First-principles data

Within DFT-r2SCAN, ThY2Si3 (Cmcm, orthorhombic) is found to have a magnetization M of 0.0 μB/atom.
CuBaRbC4 (R3m, rhombohedral) was studied in DFT-HSE06, where its magnetization M equals 0.0 μB/atom.
Within DFT-r2SCAN, BeB2O4 (I-4, tetragonal) is found to have a magnetization M of 0.0 μB/atom.
Pb2K3Cl8 (P-1, triclinic) was studied in r2SCAN+rVV10 (remark: the magnetic order is undecided), where its magnetization M equals 0.0 μB/atom.